Within r2SCAN on r2SCAN+rVV10 geometries, a surface Si atom (bonded to H and 2 Si, and to C of the adsorbate; 1.4 Å below the adsorbate-free surface's top heavy atom) beside reacted C2H2 (inserted into a surface Si-Si bond) on Si(100)(2×1) with 0.5 ML OH and 0.5 ML H paired on each dimer, with OH confined to one side of the row (adsorbed at a surface density of 0.85 × 10¹⁴ per cm²) (remark: the surface is metastable, as it has a lower form; other products may be lower) is found to have a Bader charge of Si (ground state) of 1.34 e and a Bader charge of Si (with the core hole, counting its charge) of 0.13 e.

Within r2SCAN on r2SCAN+rVV10 geometries, a surface Si atom (bonded to O, Si and Ge, and to O of the adsorbate; 1.4 Å below the adsorbate-free surface's top heavy atom) beside reacted RuO4 (split into O2Ru (on Ge and Si), O (on Si) and O (on Ge and Si)) on Si₀.₅Ge₀.₅(100) with Si–OH and Ge–H on every dimer, alternating sides along the dimer row (adsorbed at a surface density of 0.82 × 10¹⁴ per cm²) (remark: one random arrangement of the alloy; other products may be lower) is found to have a Bader charge of Si (ground state) of 1.89 e and a Bader charge of Si (with the core hole, counting its charge) of 1.21 e.

Within r2SCAN on r2SCAN+rVV10 geometries, a Si atom (bonded to 3 H and N, and to O of the surface) of intact adsorbed trisilylamine on anatase TiO₂(001) hydroxylated to 4.7 terminal OH groups/nm² (adsorbed at a surface density of 0.78 × 10¹⁴ per cm²) (remark: the real surface's full reconstruction is left out) is found to have a Bader charge of Si (ground state) of 2.84 e, a Bader charge of Si (with the core hole, counting its charge) of 2.29 e and an adsorbate's gain of Bader electrons with the core hole (which overstates the charge transfer) of 0.33.

A Si atom (bonded to 4 O, and to O of the surface) of intact adsorbed Si(OEt)4 on MgO(100) (clean surface) (adsorbed at a surface density of 0.71 × 10¹⁴ per cm²) was studied in r2SCAN on r2SCAN+rVV10 geometries, where its Bader charge of Si (ground state) equals 3.19 e, its Bader charge of Si (with the core hole, counting its charge) equals 3.28 e and its adsorbate's gain of Bader electrons with the core hole (which overstates the charge transfer) equals 0.24.

Within r2SCAN on r2SCAN+rVV10 geometries, a surface Si atom (bonded to 3 N, and to O of the adsorbate; 0.3 Å below the adsorbate-free surface's top heavy atom) beside intact adsorbed dicobalt hexacarbonyl tert-butylacetylene on bare (0001) face of beta-Si₃N₄ (adsorbed at a surface density of 0.67 × 10¹⁴ per cm²) (remark: the surface is metastable, as it has a lower form; partly dissociated, with a bond stretched by over 18%; at best metastable, as a reacted form is lower; a bond of the surface opens) is found to have a Bader charge of Si (ground state) of 3.10 e and a Bader charge of Si (with the core hole, counting its charge) of 3.08 e.

A Si atom (in Cl3Si; bonded to 3 Cl, and to Zn of the surface) of the adsorbed product of the step SiCl3* → SiCl2* + Cl* (earlier: Si2Cl6 dissociates at its bond to SiCl3; SiCl3 = trichlorosilyl) on bare wurtzite ZnO(10-10) (coverage 0.75 per nm²) was studied in r2SCAN on r2SCAN+rVV10 geometries (remark: the product may have lower forms), where its Bader charge of Si (ground state) equals 1.91 e, its Bader charge of Si (with the core hole, counting its charge) equals 1.45 e and its adsorbate's gain of Bader electrons with the core hole (which overstates the charge transfer) equals 0.44.

A Si atom (in C3H9Si; bonded to 3 C, and to O of the surface) of reacted SiMe3Cl (split into C3H9Si (on O and Y) and Cl (on Y)) on bare bixbyite Y2O3(111) (coverage 0.52 per nm²) was studied in r2SCAN on r2SCAN+rVV10 geometries (remark: other products may be lower), where its Bader charge of Si (ground state) equals 2.90 e, its Bader charge of Si (with the core hole, counting its charge) equals 2.23 e and its adsorbate's gain of Bader electrons with the core hole (which overstates the charge transfer) equals 0.25.

Brittle cleavage along a (10-10) sheet of Si solutes occupying N lattice sites in AlN [P6₃mc, no. 186] (WZ structure, 1 Si per 4 primitive 2D cells (1.62 per nm²), cell charge q = 0, layer spacing at the cut 1.79 Å, Al and N outermost on each face, Si in the still intact crystal) was studied in DFT-r2SCAN, where its Bader charge of Si equals -2.15 e, its shortest Si-Al distance equals 2.226 Å, its magnetic moment of Si equals 0.23 μB and its expansion normal to the sheet equals 0.17 Å.

Si diffusion via vacancies in Mo₃Al [Pm-3n, no. 223] (starting from Si_Mo + V_Mo, lowest-energy pair with Si moved to the Al site) was studied in DFT-r2SCAN, where its Bader charge of Si (at the transition state) equals -0.67 e, its magnetic moment of Si (at the transition state) equals 0 μB, its relaxation volume (at the transition state) equals -3.4 Å³, its shortest Si-Mo distance (at the transition state) equals 2.44 Å and its shortest Si-Al distance (at the transition state) equals 3.16 Å.

N on O's site next to Si on Hf's site in HfZrO4 [Pc] (polar orthorhombic phase, Hf and Zr in alternate (001) planes, charge +3, on the O site with 2 Hf at 2.04 to 2.13 Å and 1 Zr at 2.17 Å, atom: Si with 4 O at 1.69 to 1.80 Å and 1 N at 1.81 Å, part of the defect) was studied in DFT-r2SCAN, where its Bader charge of Si (ground state) equals 3.16 e.

A Si atom (in a molecule with no bond to the surface; bonded to 2 C and 2 Cl) of intact adsorbed SiMe2Cl2 on amorphous SiO₂ bearing 4.1 OH groups per square nanometer (adsorbed at a surface density of 0.69 × 10¹⁴ per cm²) was studied in r2SCAN on r2SCAN+rVV10 geometries (remark: one small patch, and a learned potential made the glass; the surface is metastable, as it has a lower form), where its Bader charge of Si (ground state) equals 2.80 e, its Bader charge of Si (with the core hole, counting its charge) equals 1.96 e and its adsorbate's gain of Bader electrons with the core hole (which overstates the charge transfer) equals 0.06.

Within DFT-r2SCAN, the (V_Zr–P_Si) defect complex in zircon (ZrSiO₄) (charge state -1) is found to have a Bader charge of Si (one atom 4.5 Å from the defect's centre) of 3.18 e and a Bader charge of O (mean over 2 atoms 4.6 Å from the defect's centre) of -1.48 e.

A surface Si atom (bonded to Si and 4 Ti, and to Ti of the adsorbate; 0.1 Å below the adsorbate-free surface's top heavy atom; one of 2 alike) beside intact adsorbed TiBr4 on pristine C54 TiSi₂(001) (adsorbed at a surface density of 0.64 × 10¹⁴ per cm²) was studied in r2SCAN on r2SCAN+rVV10 geometries (remark: the thin slab distorts; the surface is metastable, as it has a lower form; partly dissociated, with a bond stretched by over 18%), where its Bader charge of Si (ground state) equals -0.59 e and its Bader charge of Si (with the core hole, counting its charge) equals -1.14 e.

Within r2SCAN on r2SCAN+rVV10 geometries, a Si atom (in C4H12NSi; bonded to 2 H and N, and to O of the surface) of the adsorbed product of the step O-H* + SiH2(NEt2)2 → O-SiH2(NEt2)* + HNEt2 on Ge(100)-(2×1), with one OH and one H on each dimer, and every OH on the same side of the row (coverage 0.78 per nm²) (remark: the product may have lower forms) is found to have a Bader charge of Si (ground state) of 2.88 e, a Bader charge of Si (with the core hole, counting its charge) of 2.45 e and an adsorbate's gain of Bader electrons with the core hole (which overstates the charge transfer) of 0.29.

A Si atom (in SiH2; bonded to 2 H, and to 2 O of the surface) of reacted SiH2Cl2 (split into SiH2 (on O) and 2 × Cl (on Ga)) on bare (010) face of beta-Ga₂O₃ (adsorbed at a surface density of 0.73 × 10¹⁴ per cm²) was studied in r2SCAN on r2SCAN+rVV10 geometries (remark: the surface is metastable, as it has a lower form; other products may be lower), where its Bader charge of Si (ground state) equals 2.89 e, its Bader charge of Si (with the core hole, counting its charge) equals 2.47 e and its adsorbate's gain of Bader electrons with the core hole (which overstates the charge transfer) equals 0.46.

A Si atom (in Cl3Si; bonded to 3 Cl, and to Pt of the surface) of the adsorbed product of the step SiCl4 → SiCl3* + Cl* on adsorbate-free Pt(111) (adsorbed at a surface density of 0.94 × 10¹⁴ per cm²) was studied in r2SCAN on r2SCAN+rVV10 geometries (remark: the program warned about the relaxation's electronic state; the product may have lower forms), where its Bader charge of Si (ground state) equals 2.67 e, its Bader charge of Si (with the core hole, counting its charge) equals 1.74 e and its adsorbate's gain of Bader electrons with the core hole (which overstates the charge transfer) equals 1.21.